Simulation summary

compound, system, method, remark, result
non-crystalline SiO2 with 4.1 surface OH groups per square nanometer, "reaction O-H* + Al(iBu)3 → O-Al(iBu)2* + isobutane (Al(iBu)3 = triisobutylaluminium), 1.45 nm² periodic slab model", ωB97M-V//r2SCAN+rVV10, r2SCAN+rVV10 missed its lab check on barriers; one patch of a glass that a learned potential made; the adsorbed and transition states count from slightly different forms of the surface; the reference surface relaxed to a lower form; the slab has a lower form, "E_TS − E_IS, with the adsorbed state as initial state (IS) 0.57 eV"
Si(001)-(2×1) with no spectator adsorbates around the reaction site, "reaction SiH3* → SiH2* + H* (decomposition of an adsorbed fragment; the group's H moves to a surface Si atom that is three or more bonds from its site, and its Si atom bonds to a surface Si atom that is two bonds from its site) at the two atoms of one dimer (Si-SiH3 and Si-H), 2.36 nm² simulation cell", HSE06-D3(BJ)//r2SCAN+rVV10, r2SCAN+rVV10 missed its lab check on barriers; a bare dimer is flat rather than buckled in some state; a spin crossing wasn't calculated, "E_a 1.06 eV; E_a,rev 1.64 eV"